Calculated properties

| compound | space group | case | functional | remark | result |
|---|---|---|---|---|---|
| Ir2HgGa | P42/mmc | - | MS-B86bl | doubtful | reflectance at 589 nm 51.66 %; refractive index at 589 nm 3.217; extinction coefficient at 589 nm 2.972; refractive index at 193 nm 2.383 |
| InAlTe2 | I4/mcm | I4/mcm starting geometry | PBEsol | - | reflectance at 589 nm 48.17 %; refractive index at 589 nm 5.170; extinction coefficient at 589 nm 1.355; refractive index at 193 nm 1.030; extinction coefficient at 193 nm 2.371 |
| CaFePtSi2 | I-4m2 | - | r2SCAN | - | reflectance at 589 nm 48.38 %; refractive index at 589 nm 2.709; extinction coefficient at 589 nm 2.690; refractive index at 193 nm 1.966; extinction coefficient at 193 nm 1.872 |
| Cd3BeS3Se | P4/mmm | - | PBEsol | - | reflectance at 589 nm 32.48 %; refractive index at 589 nm 3.648; extinction coefficient at 589 nm 0.096; refractive index at 193 nm 1.237; extinction coefficient at 193 nm 2.047 |